S adatom on hcp Ru(11-20), one per simulation cell, 80 Å² surface cell; r2SCAN meta-GGA; mean Ru-S bond length between added atoms and the substrate: 2.49 Å